BaGa4Si3 (space group P4/mmm)
functional: DFT (r2SCAN)
phonon-limited basal-plane resistivity at 300 K: 10.13 μΩ cm
phonon contribution to the c-axis resistivity at 300 K: 80.14 μΩ cm
total EPC strength λ: 0.460
mean free path le of conduction electrons at 300 K: 10.71 nm